Simulation summary

MgO4Zn3 (Pmm2), (001)-plane biaxial strain: -1.5% by MACE-MPA-0+D3(BJ) (machine-learned potential) => atomic volume 12.0 A^3/atom
N2WZr (P-6m2) by PBEsol => atomic volume 10.9 A^3/atom
CuMgO8W2 (P2) by TPSS => N(E) within ~0.4 eV of EF 0.190 states/eV per atom, spin polarisation of the electronic states near the Fermi level -90.82 %, highest spin magnetic moment among all atomic sites 0.648 μ_B
GaLi2Mn3O8 (R-3m), under 4 GPa by r2SCAN => calculated band gap 0.00 eV